First-principles data

Formula & Symmetry & Theory & Cohesive energy correction ΔE_coh from diffusion quantum Monte Carlo [eV/atom] \\
\hline
Sr3Al2O6 (tristrontium aluminate) & No. 15 & diffusion Monte Carlo on cohesion (with LDA's fixed nodes, against r2SCAN) & -0.04 \\